Simulation summary

crystal	space group	case	functional	remark	result
orthorhombic MoCo2 intermetallic	Cmcm, No. 63	-	DFT-HSE06	-	density of electronic states g(E) within roughly 0.2 eV on either side of the Fermi level 0.592 states/eV per atom
orthorhombic MoCoNi2 intermetallic	Cmcm, No. 63	(001) face, 4.1 Å thick film	MACE-MPA-0 (machine-learned potential)	-	γ_surf 2.20 J m-2
rhombohedral PtFeO2 (platinum iron oxide)	R-3m, No. 166	(11-20) face, 4.2 Å thick film	DFT-HSE06	doubtful: the run may have ended in a false, metastable or unconverged electronic or spin state	workfunction 4.73 eV
trigonal Mg6Pt2Ag intermetallic	P-3m1, No. 164	(10-10) face, 4.0 Å thick film	DFT-r2SCAN	-	workfunction 3.15 eV
monoclinic Ag5F6 (silver fluoride)	C2/m, No. 12	-	DFT-r2SCAN	doubtful: it includes the strain energy of another functional's geometry	E_f -1.19 eV per atom
tetragonal Cs2VF4 (cesium vanadium fluoride)	I4/mmm, No. 139	(001) face, 14.6 Å thick film	DFT-r2SCAN	not the ground state	γ_surf 0.11 J m-2
cubic Mn13Si3 (manganese silicide)	Pm-3m, No. 221	-	DFT-PBEsol	-	density of electronic states g(E) within roughly 0.4 eV on either side of the Fermi level 1.111 states/eV per atom; spin polarization near EF 33.69 %; maximum spin magnetic moment on a single atom 2.081 Bohr magnetons
cubic CsB3H3	Fm-3m, No. 225	neutral Cs_i, cell size N_atoms = 28	MGGAC	doubtful: the moment doesn't fit the electron count, so bands are partly filled on this k-mesh	net spin magnetic moment per cell 0.560 Bohr magnetons; maximum spin magnetic moment on a single atom 0.030 Bohr magnetons
monoclinic BeCu2GeS4	C2, No. 5	-	DFT-PBEsol	doubtful: it relaxed to a cell whose proportions differ from the given one's by over 8%	me* 0.38 m_0
rhombohedral CsLaTe2 (cesium lanthanum telluride)	R3m, No. 160	Bi_Te (site 1 of 2), 1 of 14 replaced	PBE0	doubtful	calculated largest gap near EF 1.346 eV; calculated electronic gap between occupied and empty levels 1.346 eV
orthorhombic La3Cu intermetallic	Imm2, No. 44	-	BEEF-vdW	-	calculated band gap 0.00 eV
monoclinic In3Ga3B2As8	Pm, No. 6	Zn_In (site 1 of 3), 1 of 6 replaced	DFT-r2SCAN	-	ΔE_sub 0.12 eV